DFT results

rearranged form of fluorinated wurtzite ZnO(10-10), with F, recoil ejection of F from the surface, outward normal impulse on the fluorine atom, bound to the surface via 3 zinc neighbors and recessed 1.93 Å from the highest atom, 1.34 nm² simulation cell at 0 K by r2SCAN molecular dynamics (remark: not checked against measurements) → outward kinetic energy of the emitted fluorine atom far from the surface, estimated for a recoil of 7.238 eV 0.32 eV, outward kinetic energy of the emitted fluorine atom far from the surface, estimated for a recoil of 9.054 eV 2.28 eV